compound	symmetry	theory	net magnetic moment μ [μB/atom]
sodium tetrafluoroberyllate	R3̄, #148	r2SCAN+rVV10	0.00